Si-I, complex formed by a substitutional gold impurity and interstitial fluorine, charge +1, spin 1/2, about Cs symmetry, nucleus: Si with 4 Si at 2.34 to 2.35 Å, 3.72 Å from the atom with the most spin | PBEsol on HSE06 geometries | ∫(ρ↑ − ρ↓) dV over the atom's Voronoi cell: 0.049 electrons